Computed values

| crystal | space group | case | method | remark | result |
|---|---|---|---|---|---|
| Ba2PtAuAs2 | P-6m2, hexagonal | - | vdW-DF-cx | doubtful | electronic density of states near the Fermi level (within about 0.2 eV) 0.348 states/eV per atom |
| ZrAlC2 (110) surface | P4/mmm, tetragonal | 11.4 Å slab | DFT-PBE | - | electronic density of states near the Fermi level (within about 0.2 eV) 0.619 states/eV per atom |
| Ta2WMo2 | Fmmm | - | DFT-PBEsol | - | electronic density of states near the Fermi level (within about 0.2 eV) 0.543 states/eV per atom |
| scandium phosphide (ScP) | - | (001)-oriented film, ~11 Å thick | DFT (LDA) | - | electronic density of states near the Fermi level (within about 0.2 eV) 0.144 states/eV per atom |
| BaSrMg2 | - | (010)-oriented film, thickness t ≈ 8 Å (ordered-cell indices), La substitution at the outermost Ba sites | DFT-PBEsol | - | electronic density of states near the Fermi level (within about 0.2 eV) 1.138 states/eV per atom |
| Pt2GeSi | - | (100) film, about 7 Å thick (on the ordered crystal's own axes), with Pb for the outermost Ge | DFT-PBEsol | - | electronic density of states near the Fermi level (within about 0.2 eV) 0.410 states/eV per atom |
| RuCoGeSi | - | (100)-oriented film, thickness t ≈ 14 Å (ordered-cell indices), Pb substitution at the outermost Ge sites | DFT-PBE | - | electronic density of states near the Fermi level (within about 0.2 eV) 0.571 states/eV per atom; spin polarization near the Fermi level -6.68 %; largest local magnetic moment (spin contribution) 0.636 μB |
| tantalum disilicide (TaSi2) | - | (0001)-oriented film, roughly 9 Å in thickness, outermost Ta sites occupied by Mo | PW91 | - | electronic density of states near the Fermi level (within about 0.2 eV) 0.630 states/eV per atom |
| FeCoB2 | - | (010) film, about 8 Å thick (on the ordered crystal's own axes) | DFT-PBEsol | - | electronic density of states near the Fermi level (within about 0.2 eV) 0.773 states/eV per atom; spin polarization near the Fermi level -26.65 %; largest local magnetic moment (spin contribution) 1.956 μB |
| Mn3Ir | P63/mmc | (0001) surface, 4.0 Å film | WC | doubtful | electronic density of states near the Fermi level (within about 0.2 eV) 1.116 states/eV per atom |
| CaGa2 | - | (10-10)-oriented film, roughly 8 Å in thickness, outermost Ga sites occupied by Al | PBEsol+D3(BJ) | doubtful | electronic density of states near the Fermi level (within about 0.2 eV) 0.697 states/eV per atom |
| TiRuNiGa (110) surface | P4mm, tetragonal | 8.7 Å slab | DFT-PBEsol | - | electronic density of states near the Fermi level (within about 0.2 eV) 0.499 states/eV per atom |
| WC-type tantalum carbide (11-20) surface | - | 6.0 Å slab | DFT-PBE | - | electronic density of states near the Fermi level (within about 0.2 eV) 0.498 states/eV per atom |
| CoPd2Ni | Pmmm | (110) surface, 4.3 Å film | DFT-r2SCAN | - | electronic density of states near the Fermi level (within about 0.2 eV) 1.059 states/eV per atom; spin polarization near the Fermi level -62.65 %; largest local magnetic moment (spin contribution) 2.152 μB |
| BaHg | Pm-3m | (110) surface, 17.3 Å film | DFT (LDA) | - | electronic density of states near the Fermi level (within about 0.2 eV) 0.810 states/eV per atom |
| HfTiSi4 | Amm2 | - | DFT-PBE | - | electronic density of states near the Fermi level (within about 0.2 eV) 0.237 states/eV per atom |